Computed values

La5LuIn2N2 in I4/mmm | WC | density of states within about 0.2 eV of the Fermi energy: 0.541 states/eV per atom
AgLaPtAu in R3m | HSE12s | density of states within about 0.2 eV of the Fermi energy: 0.290 states/eV per atom | avg. Fermi velocity v_F: 7.200 10⁵ m/s
PdAg2 in P-3m1, on the lattice of PdZn2 | revTPSS | density of states within about 0.2 eV of the Fermi energy: 0.327 states/eV per atom | avg. Fermi velocity v_F: 8.819 10⁵ m/s
Zr₃O in R3̄c | rev-vdW-DF2 | density of states within about 0.2 eV of the Fermi energy: 0.440 states/eV per atom